When the (11-20) surface of CdBe4S3Se2 [R3m] (3.6 Å film) is calculated with r2SCAN meta-GGA, the electron affinity (EA) is 3.1 eV.
We ran HSE06 hybrid DFT on HfSiTe₄ [#36] and found that its computed Eg^dir is 1.107 eV.
We ran DFT-LDA on FeCoNi [#107] and found that its electronic density of states near the Fermi level (within about 0.2 eV) is 1.221 states/eV per atom, its ⟨vF⟩ is 2.469 10⁵ m/s, its DOS spin polarization near EF is -66.87 % and its largest local spin magnetic moment μ_spin is 2.481 μ_B.
We ran DFT-LDA on AlGaO₃ (11-20) [#161] (9.7 Å thick) and found that its mean NN distance is 1.843 Å, its geometric slab thickness excluding atomic radii is 9.227 Å and its smallest interatomic separation is 1.744 Å.